Calculated properties

exchange reaction IrCl(CO)3(g) + Al(N(CH3)2)3(g) → Ir(N(CH3)2)(CO)3(g) + Al(N(CH3)2)2Cl(g) by collision-limit rate theory on ωB97M-V//ωB97X-D3(BJ) (remark: not checked against measurements; no saddle was found, and the real rate may be far lower; the pair may be trapped as a complex) => log10 of an upper bound on the fraction of collisions that lead to reaction at 100 °C in the high-pressure limit -2.3, log10 of an upper bound on the fraction of collisions that lead to reaction at 200 °C in the high-pressure limit -1.7, log10 of an upper bound on the fraction of collisions that lead to reaction at 300 °C in the high-pressure limit -1.4, log10 of an upper bound on the fraction of collisions that lead to reaction at 400 °C in the high-pressure limit -1.1
gaseous YH, name: yttrium monohydride by binary-encounter-Bethe (BEB) theory on G0W0 levels//ωB97X-D3(BJ) (remark: not checked against measurements) => electron collisional ionisation rate coefficient in a Maxwellian plasma with kT_e = 2 eV 3e-15 m³/s, electron collisional ionisation rate coefficient in a Maxwellian plasma with kT_e = 3 eV 1.1e-14 m³/s, electron collisional ionisation rate coefficient in a Maxwellian plasma with kT_e = 5 eV 3.7e-14 m³/s, electron collisional ionisation rate coefficient in a Maxwellian plasma with kT_e = 10 eV 1e-13 m³/s
rhenium (P6_3/mmc), free-standing 2.95 nm thick (10-11) film, slab of 28 atomic layers cleaved to leave Re 0.35 Å above the underlying plane on each face by PBEsol + non-self-consistent spin-orbit coupling on rescaled r²SCAN geometries => DOS at EF 0.765 states/(eV atom)
the transition state in the aqueous oxidation of the Si-Si bond of Si(SiH3)2F-SiH3 (a cluster model of silicon) by H2O2 with HCl, 3 further explicit waters, etchant at 1 mol/L, its parts already together, one-step oxidation; at this point: 2 Si-O bonds form, Si-Si breaks, O-O breaks and 2 H transfers by B3LYP-D4/C-PCM => Si–Si distance to the leaving group 2.423 angstrom, magnitude of the imaginary vibrational frequency 480 cm⁻¹, length of the forming Si–O bond 1.846 angstrom, angle between the forming bond and the leaving-group bond 74 deg
adsorbed rhodium cluster of 4 atoms on clean IrO2(110), adsorbed without reacting with the surface by RPBE (remark: the same calculation in r2SCAN+rVV10 missed its lab check; may include a change of the surface itself; the thin slab distorts) => relative energy of the upright or heaped isomer with respect to the flat-lying isomer 0.45 eV
hafnon (hafnium silicate), Si_Hf-Si_Hf, charge-state-specific ground-state geometry by DD-r²SCAN (remark: not checked against measurements) => trace of the relaxation volume tensor for q = +1, EF at the VBM 9.2 Å³, relaxation volume at charge +1, Fermi level at the bottom of the conduction band 13.1 Å³
substitutional Ga on the Zr site in amorphous Ru50Zr50, arithmetic mean over sites by RPBE on r²SCAN geometries (remark: not checked against measurements; a learned potential made the glass; only 1 site gave a value; sites were chosen for an easy hop of the host's atom) => E_bind to an adjacent Zr vacancy (> 0 for attraction) 0.05 eV, jump barrier into an adjacent zirconium vacancy 0.21 eV
elementary step *SiF2CH3 → *SiFCH3 + *F on the Ni/Si-terminated (010) facet of NiSi in the cell setting with b < a < c by r²SCAN+rVV10//rev-vdW-DF2 (remark: the same calculation in rev-vdW-DF2 missed its lab check) => activation energy from the adsorbed reactant 0.46 eV